Relaxed structures from a DFT study of Na on In's site in InAlP2 (P-4m2)

They can include metastable forms and reference structures, such as a clean host or a free molecule. Learned potentials proposed many of the starting structures, and made any amorphous part.

A periodic cell (Al12In11NaP24, charge -2), relaxed in HSE06:
48
Lattice="-4.0164 -8.0328 -5.6938 4.0164 -8.0328 5.6938 -8.0328 4.0164 5.6938" pbc="T T T"
Na -4.014 -8.032 -5.689
Al -2.037 -10.084 -2.817
Al -5.983 -5.983 -2.836
Al -2.032 -5.972 -2.818
P -6.03 -8.023 -1.552
P -1.988 -8.026 -1.568
P -1.976 -12.102 -1.54
P -6.039 -3.988 -1.509
P -1.971 -3.967 -1.524
In 0.002 -12.142 0.041
In -3.999 -8.016 -0.032
In -0.012 -8.033 0.011
In -8.106 -4 -0.033
In -3.999 -3.991 -0.006
In 0.009 -3.921 0.049
P -0.018 -10.067 1.501
P -3.995 -10.024 1.502
P -8.057 -6.011 1.549
P -4.027 -6.016 1.542
P -0.028 -5.999 1.505
P -8.05 -2.005 1.559
P -4.004 -1.99 1.558
P 0.016 -14.034 1.651
P 0.007 -2.026 1.657
Al -5.997 -10.084 2.817
Al -2.002 -10.045 2.834
Al 1.972 -10.013 2.827
Al 1.966 -6.067 2.825
Al -6.045 -6.034 2.841
Al -2.01 -6.032 2.842
Al -6.027 -1.993 2.84
Al -1.975 -2.036 2.868
P -5.997 -12.057 4.045
P 1.995 -8.041 4.041
P -6.045 -8.057 4.121
P -2.021 -8.041 4.141
P -6.034 -4.016 4.138
P -6.034 0.02 4.135
P -2.03 -4.045 4.175
In 0.073 -8.05 5.622
In -4.034 -8.041 5.679
In -4.033 -4.034 5.716
In 0.022 -4.042 5.687
In -4.021 0.008 5.69
P 0.045 -6.069 7.21
P -4.02 -6.047 7.244
P -4.027 -2.003 7.233
Al -1.961 -5.997 8.509

A periodic cell (Al12In11NaP24, charge +2), relaxed in HSE06 with forces of up to 0.11 eV/Å left:
48
Lattice="-4.0164 -8.0328 -5.6938 4.0164 -8.0328 5.6938 -8.0328 4.0164 5.6938" pbc="T T T"
Al -2.145 -6.17 -2.991
Al -2.159 -9.98 -2.948
Al -6.105 -5.977 -2.778
P -2.034 -11.827 -1.559
P -2.052 -8.033 -1.596
P -6.072 -8.013 -1.546
P -2.003 -4.234 -1.537
P -5.852 -3.977 -1.548
Na -11.149 -4.212 -0.174
In -7.849 -4.143 -0.07
In -4.023 -11.863 -0.029
In -0.019 -7.966 -0.016
In -4.032 -7.882 -0.045
In -3.944 -3.944 0.084
In -0.001 -4.085 0.176
P -0.503 -14.135 1.154
P -8.16 -2.111 1.428
P -0.015 -10.001 1.54
P -3.92 -9.868 1.509
P -8.098 -6.069 1.526
P -0.117 -1.963 1.483
P -3.987 -5.968 1.603
P -4.067 -1.942 1.644
P 0.096 -6.114 1.72
Al -5.955 -10.061 2.655
Al -6.06 -6.109 2.809
Al -6.158 -2.139 2.818
Al -1.969 -9.998 2.888
Al -1.966 -5.992 2.907
Al -1.994 -2 2.871
Al 2.074 -5.888 3.135
P -5.38 -12.337 3.47
P -6.043 -8.145 4.1
P -6.081 -4.117 4.118
P -1.878 -7.992 4.216
P -2.052 -3.986 4.2
P -6.115 -0.218 4.211
P 2.403 -7.262 5.152
In -4.007 -8.136 5.591
In -8.081 -7.953 5.621
In -4.093 -3.995 5.683
In -4.048 -0.068 5.715
In 0.087 -7.972 5.84
P -4.126 -6.102 7.144
P -4.074 -2.064 7.32
P -0.225 -5.517 7.641
Al -6.075 -6.58 8.268
Al -2.297 -6.381 8.553

A periodic cell (Al12In11NaP24, charge +3, net moment 1 μB), relaxed in HSE06:
48
Lattice="-4.0164 -8.0328 -5.6938 4.0164 -8.0328 5.6938 -8.0328 4.0164 5.6938" pbc="T T T"
Al -2.143 -6.171 -3.021
Al -6.095 -5.956 -2.777
P -2.066 -11.886 -1.564
P -2.042 -8.006 -1.587
P -2.049 -4.225 -1.578
P -5.843 -3.956 -1.559
P -6.071 -7.986 -1.534
In -7.839 -4.112 -0.091
In -4.037 -11.845 -0.003
In -4.028 -7.882 -0.039
Na -11.083 -4.332 -0.05
In -0.025 -4.168 0.03
In -3.958 -3.942 0.084
P -0.462 -14.123 1.176
P -8.16 -2.089 1.405
P -0.02 -10 1.52
P -3.909 -9.851 1.518
P -8.061 -6.053 1.497
P -3.984 -5.96 1.593
P -4.091 -1.928 1.621
P 0.093 -6.085 1.71
P -0.112 -2.199 1.653
Al -5.943 -10.056 2.66
Al -6.039 -6.096 2.814
Al -10.053 -5.948 2.809
Al -6.172 -2.135 2.8
Al -1.954 -9.975 2.888
Al -1.973 -5.988 2.899
Al -2.108 -1.977 2.935
Al 2.116 -5.93 3.091
P -5.392 -12.335 3.474
P -6.036 -8.136 4.084
P -6.078 -4.101 4.106
P -1.853 -7.973 4.22
P -2.043 -3.988 4.2
P -6.085 -0.203 4.176
P 2.48 -7.295 5.183
In -3.997 -8.121 5.566
In -8.07 -7.95 5.598
In -4.098 -3.996 5.667
In -8.033 -3.947 5.674
In -4.052 -0.067 5.717
In 0.104 -7.935 5.848
P -4.12 -6.094 7.119
P -4.044 -2.07 7.297
P -0.218 -5.506 7.647
Al -6.07 -6.563 8.229
Al -2.299 -6.368 8.524

A periodic cell (Al12In11NaP24, charge +1, net moment 1 μB), relaxed in DD-RSH-CAM:
48
Lattice="-4.0164 -8.0328 -5.6938 4.0164 -8.0328 5.6938 -8.0328 4.0164 5.6938" pbc="T T T"
Al -2.031 -10.063 -2.777
Al -2.079 -6.011 -2.81
Al -5.998 -5.914 -2.685
P -1.988 -8.018 -1.559
P -2.013 -12.118 -1.537
P -6.051 -7.967 -1.502
P -2.003 -3.982 -1.537
P -5.908 -3.896 -1.456
In -0.024 -12.169 0.022
In -4.019 -11.95 -0.01
In -0.014 -8.036 0.018
In -3.983 -7.895 -0.034
In -7.928 -4.075 0.024
In -0.052 -3.951 0.062
In -3.926 -3.932 0.103
P -0.025 -10.089 1.52
P -3.945 -9.908 1.473
P -8.127 -2.052 1.539
P -0.071 -14.141 1.631
P -8.075 -6.065 1.578
P -4.022 -5.967 1.603
P -0.018 -6.007 1.558
P 0 -1.957 1.649
P -4.032 -1.892 1.653
Al -5.959 -10.061 2.666
Al -1.993 -9.999 2.834
Al -6.119 -2.095 2.845
Al 1.935 -10.014 2.857
Al -6.057 -6.095 2.856
Al 1.971 -6.092 2.86
Al -1.999 -5.975 2.863
Al -1.99 -1.93 2.908
P -5.402 -12.292 3.543
P -6.073 -8.156 4.102
P -2.029 -7.989 4.148
P 2.194 -8.042 4.147
P -6.057 -4.089 4.136
P -2.023 -3.974 4.156
P -6.089 -0.15 4.204
Na -7.485 -12.082 5.44
In 0.103 -8.311 5.431
In -4.074 -8.114 5.65
In -4.041 -4.038 5.681
In -4.041 -0.031 5.721
P -4.163 -6.095 7.17
P -4.044 -2.057 7.252
P -0.191 -5.487 7.759
Al -2.281 -6.332 8.511

A periodic cell (Al12In11NaP24, net moment 2 μB), relaxed in DD-RSH-CAM:
48
Lattice="-4.0164 -8.0328 -5.6938 4.0164 -8.0328 5.6938 -8.0328 4.0164 5.6938" pbc="T T T"
Al -1.983 -10.053 -2.794
Al -6.05 -6 -2.795
Al -1.985 -6.002 -2.79
P -1.983 -12.085 -1.541
P -6.031 -8.022 -1.538
P -1.986 -8.028 -1.539
P -6.076 -3.994 -1.507
P -2.01 -3.988 -1.518
In -4 -12.059 -0.001
In -4.005 -8.015 -0.009
In 0.01 -8.039 0.016
In -8.14 -4.005 0.001
In -4.036 -4.008 0.015
Na -0.023 0.011 0.018
P -0.004 -10.085 1.538
P -3.985 -10.029 1.521
P -0.002 -5.989 1.529
P -8.05 -6.016 1.552
P -4.019 -6.022 1.562
P -8.053 -1.997 1.552
P -4.016 -2.001 1.565
P 0.002 -13.986 1.718
P 0.002 -2.057 1.715
Al -2.005 -10.055 2.848
Al -6.007 -10.045 2.788
Al -6.036 -6.021 2.84
Al -2 -6.018 2.843
Al -6.04 -2.003 2.839
Al -2.029 -2.017 2.899
P -6.018 -12.058 3.991
P 1.954 -8.045 3.956
P -6.019 -8.051 4.103
P -1.971 -8.038 4.121
P -6.034 -4.014 4.13
P -6.041 0.013 4.118
P -2.013 -4.037 4.165
In -8.004 -8.118 5.682
In -4.002 -8.053 5.651
In 0.075 -8.052 5.671
In -4.031 -4.029 5.691
In -4.036 0.021 5.678
In -8.025 0.089 5.698
P -4.008 -6.056 7.205
P 0.031 -6.05 7.218
P -4.007 -1.996 7.203
Al -6.008 -6.072 8.486
Al -1.994 -6.039 8.48
Al -6.008 -1.985 8.481

A periodic cell (Al12In11NaP24, charge -1, net moment 1 μB), relaxed in DD-RSH-CAM:
48
Lattice="-4.0164 -8.0328 -5.6938 4.0164 -8.0328 5.6938 -8.0328 4.0164 5.6938" pbc="T T T"
Na -4.012 -8.031 -5.657
Al -1.978 -10.06 -2.796
Al -6.048 -6.006 -2.814
Al -1.974 -5.99 -2.798
P -1.998 -12.104 -1.564
P -6.039 -8.025 -1.539
P -1.983 -8.023 -1.55
P -6.032 -3.995 -1.527
P -1.997 -3.96 -1.546
In -4.003 -8.018 -0.018
In 0.009 -8.03 0.018
In -8.107 -4.002 -0.049
In -4.009 -4.001 0.001
P -0.013 -10.092 1.505
P -4 -10.029 1.509
P -8.042 -6.003 1.546
P -4.026 -6.018 1.549
P -0.019 -5.971 1.515
P -8.04 -2.007 1.545
P -4.019 -1.987 1.549
P 0.012 -13.988 1.716
P 0.003 -2.072 1.724
Al -5.999 -10.092 2.817
Al -2.009 -10.052 2.825
Al 1.985 -10.003 2.816
Al 1.984 -6.075 2.818
Al -6.038 -6.03 2.843
Al -2.013 -6.03 2.839
Al -6.031 -1.996 2.837
Al -2.038 -2.021 2.893
P -6.022 -12.056 4.058
P -6.029 -8.062 4.104
P -2.017 -8.045 4.12
P 2.018 -8.042 4.053
P -6.03 -4.012 4.13
P -6.022 0.026 4.115
P -2.025 -4.043 4.162
In 0.067 -8.05 5.606
In -8.028 -8.127 5.671
In -4.024 -8.034 5.673
In -4.032 -4.033 5.711
In 0.015 -4.036 5.692
In -4.034 0.004 5.704
In -8.023 0.098 5.679
P 0.029 -6.072 7.201
P -4.016 -6.045 7.242
P -4.021 -2.009 7.236
Al -1.969 -5.986 8.506

A periodic cell (Al12In11NaP24, charge -2), relaxed in DD-RSH-CAM:
48
Lattice="-4.0164 -8.0328 -5.6938 4.0164 -8.0328 5.6938 -8.0328 4.0164 5.6938" pbc="T T T"
Na -4.013 -8.031 -5.688
Al -2.038 -10.084 -2.818
Al -5.983 -5.983 -2.836
Al -2.032 -5.972 -2.818
P -6.031 -8.023 -1.559
P -1.988 -8.025 -1.574
P -1.975 -12.103 -1.547
P -6.041 -3.988 -1.514
P -1.97 -3.967 -1.531
In 0.001 -12.147 0.041
In -3.998 -8.016 -0.033
In -0.012 -8.033 0.011
In -8.11 -3.999 -0.034
In -3.999 -3.991 -0.007
In 0.009 -3.916 0.049
P -0.018 -10.07 1.505
P -3.995 -10.024 1.508
P -4.027 -6.016 1.548
P -0.028 -5.997 1.509
P -8.057 -6.01 1.554
P -8.05 -2.005 1.564
P -4.003 -1.99 1.564
P 0.016 -14.045 1.652
P 0.007 -2.014 1.657
Al -5.998 -10.085 2.818
Al -2.002 -10.045 2.835
Al 1.972 -10.012 2.828
Al 1.966 -6.068 2.825
Al -6.045 -6.034 2.841
Al -2.009 -6.032 2.842
Al -6.027 -1.992 2.84
Al -1.974 -2.035 2.867
P -6.008 -12.057 4.044
P 2.007 -8.041 4.041
P -6.046 -8.057 4.116
P -2.019 -8.041 4.137
P -6.034 -4.015 4.132
P -6.035 0.021 4.13
P -2.031 -4.044 4.169
In 0.078 -8.05 5.621
In -4.034 -8.041 5.679
In -4.034 -4.035 5.717
In 0.022 -4.042 5.687
In -4.021 0.007 5.69
P 0.046 -6.07 7.216
P -4.027 -2.004 7.239
P -4.02 -6.048 7.252
Al -1.961 -5.996 8.51

A periodic cell (Al12In11NaP24, charge +2), relaxed in DD-RSH-CAM with forces of up to 0.14 eV/Å left:
48
Lattice="-4.0164 -8.0328 -5.6938 4.0164 -8.0328 5.6938 -8.0328 4.0164 5.6938" pbc="T T T"
Al -2.163 -9.977 -2.953
Al -2.149 -6.172 -2.995
Al -6.105 -5.98 -2.783
P -2.032 -11.823 -1.568
P -6.073 -8.013 -1.552
P -2.053 -8.033 -1.603
P -5.848 -3.98 -1.557
P -2.001 -4.239 -1.54
Na -11.143 -4.209 -0.177
In -7.848 -4.143 -0.071
In -4.02 -11.868 -0.029
In -0.019 -7.964 -0.017
In -4.033 -7.88 -0.046
In -3.941 -3.94 0.085
In -0.002 -4.083 0.179
P -0.5 -14.141 1.154
P -8.162 -2.11 1.431
P -0.014 -9.997 1.549
P -3.92 -9.87 1.514
P -8.1 -6.07 1.531
P -0.121 -1.947 1.476
P -3.987 -5.966 1.61
P 0.1 -6.115 1.728
P -4.068 -1.937 1.651
Al -5.956 -10.063 2.656
Al -6.061 -6.112 2.808
Al -6.161 -2.141 2.816
Al -1.969 -9.999 2.889
Al -1.964 -5.992 2.908
Al -1.994 -1.999 2.869
Al 2.075 -5.891 3.143
P -5.385 -12.338 3.467
P -6.043 -8.147 4.095
P -6.083 -4.12 4.111
P -1.874 -7.992 4.21
P -2.052 -3.984 4.194
P -6.117 -0.222 4.208
P 2.414 -7.274 5.148
In -4.005 -8.134 5.591
In -8.08 -7.952 5.623
In -4.094 -3.994 5.682
In -4.048 -0.07 5.716
In 0.088 -7.964 5.843
P -4.131 -6.098 7.152
P -4.076 -2.066 7.329
P -0.23 -5.52 7.648
Al -6.076 -6.575 8.279
Al -2.303 -6.383 8.557

A periodic cell (Al12In11NaP24, charge +3, net moment 1 μB), relaxed in DD-RSH-CAM:
48
Lattice="-4.0164 -8.0328 -5.6938 4.0164 -8.0328 5.6938 -8.0328 4.0164 5.6938" pbc="T T T"
Al -2.146 -6.173 -3.025
Al -6.094 -5.958 -2.783
P -2.065 -11.884 -1.572
P -2.043 -8.006 -1.593
P -2.05 -4.23 -1.582
P -5.839 -3.959 -1.567
P -6.072 -7.985 -1.541
Na -11.079 -4.333 -0.051
In -7.838 -4.112 -0.093
In -4.035 -11.85 -0.003
In -4.029 -7.881 -0.039
In -0.026 -4.165 0.031
In -3.956 -3.938 0.086
P -0.459 -14.129 1.176
P -8.163 -2.088 1.408
P -0.018 -9.996 1.529
P -3.909 -9.853 1.524
P -8.062 -6.053 1.503
P -3.983 -5.959 1.6
P -0.114 -2.186 1.65
P -4.093 -1.923 1.627
P 0.098 -6.085 1.719
Al -5.943 -10.058 2.661
Al -6.04 -6.099 2.813
Al -10.057 -5.946 2.804
Al -6.175 -2.138 2.798
Al -1.954 -9.976 2.889
Al -1.97 -5.987 2.899
Al -2.107 -1.976 2.931
Al 2.118 -5.932 3.097
P -5.399 -12.336 3.471
P -6.036 -8.137 4.08
P -6.079 -4.104 4.098
P -1.848 -7.973 4.213
P -2.042 -3.986 4.193
P -6.085 -0.208 4.172
P 2.491 -7.304 5.178
In -3.994 -8.119 5.565
In -8.07 -7.948 5.6
In -4.098 -3.995 5.665
In -8.034 -3.944 5.674
In -4.052 -0.069 5.719
In 0.105 -7.927 5.852
P -4.125 -6.091 7.125
P -4.045 -2.074 7.305
P -0.223 -5.509 7.655
Al -6.071 -6.558 8.238
Al -2.305 -6.37 8.528

A periodic cell (Al12In11NaP24, net moment 2 μB), relaxed in HSE06:
48
Lattice="-4.0164 -8.0328 -5.6938 4.0164 -8.0328 5.6938 -8.0328 4.0164 5.6938" pbc="T T T"
Al -1.994 -10.046 -2.822
Al -6.046 -6.008 -2.78
P -1.986 -12.074 -1.545
P -6.023 -8.033 -1.525
P -1.982 -8.037 -1.528
P -6.062 -4.001 -1.501
P -1.995 -3.999 -1.504
In -3.996 -12.059 0
In -8.04 -8.013 -0.004
In -3.999 -8.023 -0.003
In -8.152 -4.013 -0.034
In -4.03 -4.011 0.013
P 0.005 -10.088 1.518
P -3.977 -10.037 1.517
P -8.044 -6.01 1.543
P 0 -5.999 1.519
P -8.034 -2.013 1.539
P -4.003 -6.023 1.552
P -3.999 -2.017 1.576
P 0.017 -13.922 1.735
P 0.001 -2.029 1.67
Al -5.984 -10.091 2.813
Al -1.996 -10.071 2.842
Al -6.028 -6.028 2.828
Al -6.031 -2.005 2.846
Al -1.994 -6.019 2.85
Al -9.982 -1.998 2.907
Al -1.997 -2.027 2.899
P 1.774 -8.049 3.886
P -6.085 -12.052 4.069
P -5.996 -8.059 4.1
P -1.98 -8.049 4.123
P -6.018 -4.023 4.133
P -6.019 0.017 4.124
P -2.009 -4.041 4.178
In -7.993 -8.106 5.644
In -4.002 -8.054 5.667
In 0.008 -8.052 5.726
Na 3.86 -7.971 5.684
In -8.01 -4.022 5.697
In -4.027 -4.029 5.697
In -7.999 0.096 5.703
P -3.99 -6.052 7.209
P 0.036 -6.035 7.23
P -3.988 -2 7.206
Al -6 -6.113 8.464
Al -1.979 -5.994 8.523
Al -6 -1.952 8.456

A periodic cell (Al12In11NaP24, net moment 2 μB), relaxed in DD-RSH-CAM:
48
Lattice="-4.0164 -8.0328 -5.6938 4.0164 -8.0328 5.6938 -8.0328 4.0164 5.6938" pbc="T T T"
Al -1.999 -10.046 -2.835
Al -6.046 -6.014 -2.775
P -1.993 -12.076 -1.561
P -6.017 -8.041 -1.534
P -1.98 -8.041 -1.541
P -6.061 -4.003 -1.504
P -1.992 -4 -1.515
In -3.994 -12.062 -0.001
In -8.036 -8.019 -0.003
In -3.993 -8.022 -0.004
In -8.152 -4.015 -0.028
In -4.024 -4.017 0.013
P 0.002 -10.101 1.522
P -3.977 -10.039 1.524
P -8.037 -6.014 1.55
P 0.001 -5.995 1.516
P -8.025 -2.015 1.549
P -4.003 -6.027 1.562
P -3.994 -2.023 1.581
P 0.005 -1.978 1.648
P 0.019 -13.917 1.741
Al -5.98 -10.097 2.82
Al -1.997 -10.073 2.844
Al -6.026 -6.026 2.835
Al -1.989 -6.022 2.848
Al -6.022 -2.004 2.85
Al -9.974 -2.001 2.908
Al -1.981 -2.032 2.888
P 1.761 -8.05 3.875
P -6.101 -12.05 4.086
P -5.994 -8.061 4.092
P -1.987 -8.049 4.12
P -6.02 -4.02 4.132
P -6.022 0.015 4.126
P -2.006 -4.044 4.17
In -7.998 -8.107 5.629
In -4.006 -8.052 5.675
In 0.004 -8.056 5.73
Na 3.824 -7.939 5.663
In -8.012 -4.028 5.699
In -4.025 -4.032 5.698
In -8.004 0.115 5.712
P -3.986 -6.049 7.226
P 0.036 -6.038 7.241
P -3.985 -2.006 7.216
Al -6.002 -6.114 8.463
Al -1.976 -5.992 8.538
Al -6.003 -1.956 8.453
